First-principles data

Calculations on magnesium indium telluride (MgIn2Te4) (R-3m) with r2SCAN+rVV10 yield a field gradient Vzz (Mg) of 0.173 ×10²¹ V/m², a field gradient's asymmetry (Mg) of 0.00, a quadrupole coupling size (Mg) of 0.833 MHz, a highest NQR line (Mg) of 0.250 MHz, a field gradient Vzz (In) of -9.15 ×10²¹ V/m² and a field gradient's asymmetry (In) of 0.00.

With r2SCAN+rVV10, we obtain for NaAgPb2Br6 (R3) an electron mass (in the ab plane) of 1.1 m_e and an electron mass (along c) of 0.97 m_e.